DFT results

1. amorphous HfSiO4, reaction Hf-O + HBr → Hf-Br + H-O of one molecule with one Hf-O bond, at one 1.99 Å bond picked for a low transition state, with the attacked Hf bonded to 5 O, and the leaving O to 1 Si and 1 Hf at an angle of 109° to the bond: transition-state theory on r²SCAN+rVV10 (remark: not checked against measurements; a learned potential made the glass; the attacked bond doesn't fully break; no tunnelling or back reaction) log10 of the frequency factor in s⁻¹ at 25 °C, zero-point term included 13.3, log10 of the frequency factor in s⁻¹ at 400 °C, zero-point term included 12.8, log10 of the frequency factor in s⁻¹ at 900 °C, zero-point term included 12.6